Calculated properties

- In-Ga-Zn oxide (amorphous, 2:1:1 metal atomic ratio), O atom (bonded to 2 Ga and 1 Zn; 2.90 Å from the defect) at an O vacancy (charge 0; the missing O was bonded to 2 In and 2 Zn; nearest metals Zn at 1.6 Å, Zn at 1.9 Å, In at 2.1 Å, In at 2.5 Å and Ga at 3.4 Å): r²SCAN (remark: not checked against measurements; a learned potential made the glass; with the core hole its sign may differ) O 1s binding energy shift without final-state effects, relative to the O average in the defect-free film 0.11 eV, initial-state O 1s core-level shift (CLS) from the same atom's binding energy in the pristine structure 0.04 eV